Compound & Symmetry & System & Theory & Remark & Result & expt. \\
\hline
chalcopyrite copper gallium sulfide(110) & - & d_slab = 7.5 Å & DFT (PBE) & - & electron affinity χ 3.86 eV & - \\
In₂TeS(100) & Pmn2₁, orthorhombic & d_slab = 6.3 Å & r²SCAN+rVV10 & - & ionization potential 5.14 eV & - \\
TiHfSe₄ & P-3m1, trigonal & chlorine on the selenium site (Cl(Se)) (next to 3 Hf), 6.25% Cl doping & r²SCAN+D3(BJ) & - & cell length a 3.631 Å; unit cell dimension c 12.22 Å; mean dopant-site bond length (CN = 3) 2.632 Å; relative change in volume per atom -1.028 % & - \\
ZnMg₃O₄ & Cmmm, orthorhombic & neutral magnesium vacancy (V(Mg)) (site 1 of 2), 32 atoms per supercell & DFT (PBE) & - & net spin magnetic moment per cell 2 Bohr magnetons; largest local magnetic moment (spin contribution) 0.153 Bohr magnetons & - \\
Ta2Nb2C3 & Cm & - & WC & - & electronic DOS in a window of about ±0.4 eV centered on the Fermi energy 0.355 states/eV per atom & - \\
titanium dioxide & P6₂22, hexagonal & - & r²SCAN0 & - & computed max. energy gap near EF 6.200 eV; computed energy gap between occupied and unoccupied states 6.200 eV & TiO2 (phase not stated): band gap = 3.2 eV \\
MgGeCS & Pmm2, orthorhombic & neutral sulfur vacancy (V(S)), 32 atoms per supercell & DFT (PBEsol) & - & computed max. energy gap near EF 0.592 eV; computed energy gap between occupied and unoccupied states 0.592 eV & - \\
fluorite-type cobalt disilicide(111) & - & d_slab = 15.3 Å & DFT (PBEsol) & - & electronic DOS in a window of about ±0.2 eV centered on the Fermi energy 0.467 states/eV per atom & - \\
ReNbMo₂S₈ & - & sheet & DFT (LDA) & - & electron affinity χ 4.49 eV & - \\
Zr2TaNb2N5 & Imm2 & - & DFT (PBE) & - & formation energy -1.28 eV atom⁻¹ & - \\
AlGa₂AsSb₂ & - & (010) film, approximately 9 Å in thickness, {100}-oriented with respect to the parent tetragonal axes & DFT (LDA) & - & ionization potential 4.78 eV & - \\
NbSSe & R3m, rhombohedral & - & PBE+D3(BJ) & - & electronic DOS in a window of about ±0.2 eV centered on the Fermi energy 0.885 states/eV per atom; mean Fermi speed 2.321 10⁵ m/s & - \\
MnK₂PI & Ima2, orthorhombic & neutral phosphorus-on-manganese antisite defect (P(Mn)), 30 atoms per supercell & DFT (PBE) & not the ground state & net spin magnetic moment per cell 24 Bohr magnetons; largest local magnetic moment (spin contribution) 3.967 Bohr magnetons & - \\
TiZrCS & R3m, rhombohedral & - & RPBE & doubtful: it includes the strain energy of another functional's geometry & formation energy -1.17 eV atom⁻¹ & - \\
beta-NaFeO2-type magnesium silicon nitride & - & silver on the magnesium site (Ag(Mg)), sublattice concentration 1/8 & DFT (PBEsol) & - & substitutional energy 4.69 eV & - \\
Al₅BP₆ & P31m, trigonal & - & vdW-DF2 & - & alloy formation enthalpy from the P63mc parent compounds BP and AlP 78.69 meV/atom & - \\
CdSn₂SeTe₂ & P3m1, trigonal & chlorine on the selenium site (Cl(Se)), sublattice concentration 1/4 & DFT (PBE) & - & electronic DOS in a window of about ±0.4 eV centered on the Fermi energy 0.208 states/eV per atom & - \\
Al₂Ga₂Sb₃As & Pm, monoclinic & - & DFT (PBE) & - & Sb–neighbour distance averaged over the 4 closest atoms 2.670 Å; As–neighbour distance averaged over the 4 closest atoms 2.553 Å & - \\
Hg₄STe₃ & Fmm2, orthorhombic & - & PET-OMat-S (machine-learned potential) & - & average volume per atom 34.2 Å3/atom & - \\
Co2AsI & P-6m2 & (11-20) surface, 7.2 Å film & DFT (PBEsol) & - & mean nearest-neighbor separation 2.367 Å; slab thickness d between the centres of the outermost atoms 6.113 Å; shortest interatomic distance 2.257 Å & - \\
LuYO₃ & P3m1, trigonal & - & DFT (PBE) & - & formation energy -3.47 eV atom⁻¹ & - \\
Pb₆S₅Se(10-10) & P-3m1, trigonal & d_slab = 3.7 Å & DFT (PBE) & - & electron affinity χ 3.57 eV & - \\
InCdScO₄(11-20) & R3m, rhombohedral & d_slab = 5.1 Å & PBE0 & - & electron affinity χ 2.93 eV & - \\
Ga2TeSe & R3m & sheet, 1 layer & PBE+D3(BJ) & - & formation energy -0.35 eV atom⁻¹ & - \\